Simulation summary

Q: What does PBEsol give for the (010) surface of RbGeF2Cl [P21/m] (18.0 Å film)?
A: The surface energy per unit area is 0.15 J/m^2.

Task: estimate the PBEsol result for the (11-20) facet of rhombohedral MgLaPdAg [R3m, rhombohedral] (9.3-Å-thick slab).
Answer: surface energy per unit area 1.04 J/m^2

Q: What does rev-vdW-DF2 give for the (10-10) facet of hexagonal MgCuP [P6_3mc, hexagonal] (10.2-Å-thick slab) (remark: doubtful: it includes the strain energy of another functional's geometry)?
A: The surface energy per unit area is 1.08 J/m^2.

Task: estimate the vdW-DF2 result for the (110) facet of tetragonal Pt3Cu [P4/mmm, tetragonal] (5.8-Å-thick slab) (remark: doubtful: it includes the strain energy of another functional's geometry).
Answer: surface energy per unit area 1.21 J/m^2

Task: estimate the r2SCAN result for the (001) surface of BaAs2P [C2/m] (4.5 Å film).
Answer: surface energy per unit area 0.44 J/m^2

Q: What does MACE-MPA-0 (machine-learned potential) give for the (100) facet of orthorhombic Ti2Ta2Zn [Fmmm, orthorhombic] (3.5-Å-thick slab)?
A: The surface energy per unit area is 1.88 J/m^2.

Task: estimate the SevenNet-l3i5 (machine-learned potential) result for the (100) facet of tetragonal Sc3SnO [P4/mbm, tetragonal] (12.3-Å-thick slab) (remark: doubtful).
Answer: surface energy per unit area 1.25 J/m^2

Q: What does HSE06 give for the (10-10) surface of Y3NiIn5 [P-62m] (12.8 Å film) (remark: doubtful: it includes the strain energy of another functional's geometry)?
A: The surface energy per unit area is 1.02 J/m^2.

Q: What does HSE06 give for the (101) facet of tetragonal MgGa2Te4 [I-42m, tetragonal] (21.4-Å-thick slab)?
A: The surface energy per unit area is 0.29 J/m^2.

Task: estimate the PBEsol result for the (010) facet of monoclinic Sn5HgSe6 [C2/m, monoclinic] (6.3-Å-thick slab).
Answer: surface energy per unit area 0.51 J/m^2

Q: What does HSE06 give for the (110) facet of tetragonal Ta4NbMo5 [P4/mmm, tetragonal] (4.5-Å-thick slab) (remark: doubtful: it includes the strain energy of another functional's geometry)?
A: The surface energy per unit area is 3.04 J/m^2.

Task: estimate the MACE-MPA-0 (machine-learned potential) result for the (110) facet of monoclinic PtNiSb4 [P2/m, monoclinic] (6.3-Å-thick slab).
Answer: surface energy per unit area 0.57 J/m^2

Task: estimate the r2SCAN+D3(BJ) result for the (110) surface of Zr3GeO [Cmcm] (6.7 Å film).
Answer: surface energy per unit area 2.19 J/m^2

Q: What does r2SCAN give for the (11-20) facet of trigonal In2Ga2AsSb3 [P3m1, trigonal] (11.0-Å-thick slab)?
A: The surface energy per unit area is 0.32 J/m^2.

Task: estimate the r2SCAN result for the (001) surface of MoRu6 [C2/m] (11.9 Å film).
Answer: surface energy per unit area 3.01 J/m^2

Task: estimate the PBEsol result for the (111) facet of cubic PtCu3 [Pm-3m, cubic] (4.2-Å-thick slab).
Answer: surface energy per unit area 1.78 J/m^2

Task: estimate the PBEsol result for the (010) facet of monoclinic GaAlB2P4 [Cm, monoclinic] (3.5-Å-thick slab).
Answer: surface energy per unit area 0.80 J/m^2

Q: What does HSE06 give for the (10-10) facet of hexagonal Ag2V3S6Te [P-62m, hexagonal] (4.7-Å-thick slab) (remark: doubtful: it includes the strain energy of another functional's geometry)?
A: The surface energy per unit area is 0.92 J/m^2.

Task: estimate the r2SCAN result for the (100) surface of TiGeO4 [I-4m2] (3.7 Å film).
Answer: surface energy per unit area 0.74 J/m^2

Task: estimate the r2SCAN+D3(BJ) result for the (001) facet of orthorhombic Sr2Ga3 [Cmcm, orthorhombic] (4.3-Å-thick slab).
Answer: surface energy per unit area 0.87 J/m^2

Q: What does r2SCAN give for the (110) surface of BeZnTe2 [I-42d] (10.3 Å film)?
A: The surface energy per unit area is 0.37 J/m^2.

Task: estimate the SCAN+rVV10 result for the (0001) surface of Nb3W [R-3m] (3.7 Å film) (remark: doubtful: it includes the strain energy of another functional's geometry).
Answer: surface energy per unit area 3.00 J/m^2

Q: What does vdW-DF-C09 give for the (100) facet of tetragonal CrRh8 [I4/mmm, tetragonal] (8.0-Å-thick slab) (remark: doubtful: it includes the strain energy of another functional's geometry)?
A: The surface energy per unit area is 3.17 J/m^2.

Q: What does r2SCAN give for the (11-20) facet of rhombohedral LaRh2CoGa4 [R-3m, rhombohedral] (6.2-Å-thick slab)?
A: The surface energy per unit area is 1.39 J/m^2.

Task: estimate the r2SCAN result for the (110) surface of Ti3SiO [Cmcm] (11.9 Å film).
Answer: surface energy per unit area 2.16 J/m^2

Task: estimate the PBEsol result for the (11-20) facet of hexagonal BaCdOPo [P6_3mc, hexagonal] (4.5-Å-thick slab).
Answer: surface energy per unit area 0.31 J/m^2

Q: What does r2SCAN+D3(BJ)+SOC give for the (001) facet of tetragonal Cs5HBr4 [I4/mmm, tetragonal] (17.6-Å-thick slab) (remark: doubtful: it includes the strain energy of another functional's geometry)?
A: The surface energy per unit area is 0.14 J/m^2.

Task: estimate the r2SCAN result for the (010) facet of orthorhombic In3GaP3Sb [Amm2, orthorhombic] (20.9-Å-thick slab).
Answer: surface energy per unit area 0.74 J/m^2

Task: estimate the LDA result for the (0001) surface of Y2Se3 [R-3c] (9.6 Å film) (remark: doubtful: it includes the strain energy of another functional's geometry).
Answer: surface energy per unit area 0.20 J/m^2

Task: estimate the PBEsol result for the (10-10) facet of hexagonal Hf2Se [P6_3/mmc, hexagonal] (11.8-Å-thick slab).
Answer: surface energy per unit area 2.24 J/m^2

Q: What does BEEF-vdW give for the (100) surface of InGa4AsSb4 [Imm2] (6.5 Å film) (remark: doubtful: it includes the strain energy of another functional's geometry)?
A: The surface energy per unit area is 0.49 J/m^2.

Q: What does PET-OMAD-S (machine-learned potential) give for the (010) facet of monoclinic BaV2O6 [C2/m, monoclinic] (5.6-Å-thick slab)?
A: The surface energy per unit area is 0.18 J/m^2.